Computed values

Task: estimate the r2SCAN+rVV10 result for the reaction Hf(NMe2)4 → C8H23HfN4* + H* (by C-H scission; Hf(NMe2)4 = tetrakis(dimethylamido)hafnium) at a full inhibitor layer of 2,2,6,6-tetramethyl-3,5-heptanedione (enol) (bound by Hthd → C11H19O2* + ½ H2; 1.9 per nm²) on bare ruthenium(0001) (A = 1.57 nm² per cell) (remark: not checked against measurements; a product has no bond to the surface, and might desorb).
Answer: ΔE_rxn (separated reactants → adsorbed products) 0.42 eV